At the r2SCAN+rVV10 level, MgCl2·12H2O in No. 14 shows an electrons per atom (filled shells, O 2p) of 5.1, a band centre from the valence band top (filled shells, O 2p) of -2.88 eV, an electrons per atom (filled shells, H 1s) of 0.4, a band centre from the valence band top (filled shells, H 1s) of -5.90 eV, an electrons per atom (filled shells, Cl 3p) of 5.6 and a band centre from the valence band top (filled shells, Cl 3p) of -0.24 eV. At the DFT (r2SCAN) level, Y5Ni6 in No. 65 shows an electrons per atom (filled shells, Y 4d) of 2.1, a band centre from the Fermi level (filled shells, Y 4d) of -2.14 eV, an electrons per atom (filled shells, Ni 3d) of 8.9 and a band centre from the Fermi level (filled shells, Ni 3d) of -1.95 eV.